Computed values

Ca₄ZrN₃ (space group No. 166); DFT (r2SCAN); least plasma energy over polarisations: 0.65 eV; ratio of the second-greatest to the greatest of the three principal plasma energies: 1; share of sunlight that a flat surface absorbs: 60 %; transmittance of daylight through a film 10 nm thick: 65 %; plasmonic quality −ε1/ε2 at 633 nm: 0.00; reflectance at 633 nm: 22 %